* C14 Be2Fe (space group P63/mmc), (10-10) surface, 7.2 Å film: PET-OMat-S (machine-learned potential) surface energy σ 2.92 J m⁻²
* Mg3ZnO4 (space group R-3m, No. 166), (11-20)-oriented surface, 6.0 Å thick layer: r2SCAN+D4 (remark: doubtful: it includes the strain energy of another functional's geometry) surface energy σ 2.30 J m⁻²
* YScPb (space group I4/mmm), (100) surface, 6.7 Å film: rev-vdW-DF2 (remark: doubtful: it includes the strain energy of another functional's geometry) surface energy σ 1.29 J m⁻²
* PtGe2 (platinum digermanide) (space group Pnnm, No. 58), (010)-oriented surface, 6.3 Å thick layer: PET-OMat-S (machine-learned potential) surface energy σ 0.88 J m⁻²
* Zn2STe (space group R3m), (11-20) surface, 8.1 Å film: SevenNet-l3i5 (machine-learned potential) surface energy σ 0.18 J m⁻²
* NbNi3 (space group Pmmn, No. 59), (100)-oriented surface, 8.4 Å thick layer: DFT (r2SCAN) surface energy σ 2.39 J m⁻²
* SnGe2SeTe2 (space group P3m1, No. 156), (11-20)-oriented surface, 4.2 Å thick layer: rSCAN (remark: doubtful: it includes the strain energy of another functional's geometry) surface energy σ 0.17 J m⁻²
* Au3AgIn (space group P3m1, No. 156), (11-20)-oriented surface, 4.6 Å thick layer: PBE+D3(BJ) (remark: doubtful: it includes the strain energy of another functional's geometry) surface energy σ 1.04 J m⁻²
* delta-WN (space group P-6m2), (11-20) surface, 4.3 Å film: DFT (PBEsol) surface energy σ 2.26 J m⁻²
* alpha-lead difluoride, (001)-oriented surface, 7.8 Å thick layer: RPBE (remark: doubtful: it includes the strain energy of another functional's geometry) surface energy σ 0.07 J m⁻²
* CsTlClI (space group P4mm, No. 99), (110)-oriented surface, 7.0 Å thick layer: PET-OMat-S (machine-learned potential) surface energy σ 0.06 J m⁻²
* ZrTa2C3 (space group Immm), (001) surface, 19.3 Å film: PET-OMat-S (machine-learned potential) surface energy σ 3.40 J m⁻²
* δ-AuSn, (11-20)-oriented surface, 4.3 Å thick layer: PET-MAD-S 1.6 (machine-learned potential) surface energy σ 0.60 J m⁻²
* GeSiO4 (space group P21/c, No. 14), (001)-oriented surface, 9.4 Å thick layer: revPBE+D3(BJ) (remark: doubtful: it includes the strain energy of another functional's geometry) surface energy σ 1.96 J m⁻²
* YAlN2 (space group P3m1, No. 156), (11-20)-oriented surface, 5.2 Å thick layer: DFT (PBEsol) surface energy σ 1.13 J m⁻²
* Cs2HfCl6 (space group Fm-3m), (111) surface, 11.9 Å film: PET-MAD-S 1.6 (machine-learned potential) surface energy σ 0.07 J m⁻²
* Ga3AsSb2 (space group P3m1, No. 156), (11-20)-oriented surface, 8.6 Å thick layer: DFT (PBE) surface energy σ 0.43 J m⁻²
* Pb3C2Ge (space group P3m1, No. 156), (11-20)-oriented surface, 4.0 Å thick layer: PET-MAD-S 1.6 (machine-learned potential) surface energy σ 0.61 J m⁻²
* chalcopyrite cadmium germanium arsenide, (110)-oriented surface, 6.4 Å thick layer: DFT (PBE) surface energy σ 0.48 J m⁻²
* alpha-titanium, (0001)-oriented surface, 6.9 Å thick layer: PW91 (remark: doubtful: it includes the strain energy of another functional's geometry) surface energy σ 2.13 J m⁻²; vs experimental value: Ti (P63/mmc): mean surface energy 1.7 J/m²
* β-LiAl (space group Fd-3m), (110) surface, 15.7 Å film: r2SCAN+D3(BJ) surface energy σ 0.99 J m⁻²
* PdPtS2 (space group Pmm2), (110) surface, 15.1 Å film: DFT (PBE) (remark: doubtful: it includes the strain energy of another functional's geometry) surface energy σ 0.68 J m⁻²
* delafossite PtCoO2, (11-20)-oriented surface, 5.6 Å thick layer: PET-OMAD-S (machine-learned potential) surface energy σ 1.89 J m⁻²
* TaW (space group Cmmm, No. 65), (010)-oriented surface, 4.6 Å thick layer: EAM (force field) surface energy σ 2.25 J m⁻²
* In2PAs (space group P3m1, No. 156), (11-20)-oriented surface, 8.4 Å thick layer: DFT (PBEsol) surface energy σ 0.52 J m⁻²
* L10 CoPt (space group P4/mmm), (110) surface, 3.8 Å film: DFT (PBEsol) surface energy σ 2.52 J m⁻²
* NiTi2 (space group Fm-3m, No. 225), (111)-oriented surface, 16.9 Å thick layer: DFT (PBE) surface energy σ 1.41 J m⁻²
* CaPbS2 (space group R-3m, No. 166), (11-20)-oriented surface, 6.1 Å thick layer: PET-OMAD-S (machine-learned potential) surface energy σ 0.81 J m⁻²
* Ta2O5 (tantalum(V) oxide) (space group Cmmm, No. 65), (110)-oriented surface, 11.1 Å thick layer: SevenNet-l3i5+D3(BJ) (machine-learned potential) surface energy σ 0.83 J m⁻²
* Pt (platinum) (space group Fm-3m, No. 225), (001)-oriented surface, 11.9 Å thick layer: EAM (force field) surface energy σ 2.18 J m⁻²; vs experimental value: Pt (Fm-3m): mean surface energy 2.28 J/m² (solid at melting point)
* antiferrodistortive strontium titanium oxide, (100)-oriented surface, 5.4 Å thick layer: SevenNet-l3i5 (machine-learned potential) surface energy σ 0.77 J m⁻²
* wurtzite zinc(II) oxide (space group P63mc, No. 186), (10-10)-oriented surface, 5.7 Å thick layer: DFT (PBE) surface energy σ 0.78 J m⁻²